At the harmonic transition-state theory on optB88-vdW//rev-vdW-DF2 level, the reaction O2* → 2 O* on Sc/Si-terminated ScSi(010) (axes c < a < b) (remark: the same calculation in rev-vdW-DF2 missed its lab check on barriers; the program warned about an electronic state; it probably has a faster way to split) shows a lg(k_fwd/s⁻¹) at 200 °C of 10.3, a lg(k_fwd/s⁻¹) at 300 °C of 10.8, a lg(k_fwd/s⁻¹) at 400 °C of 11.1, a log10 of the backward rate constant in site⁻¹ s⁻¹ at 300 °C and unit coverages of -24.8 and a log10 of the reaction probability per gas-surface collision at 300 °C of 0.0.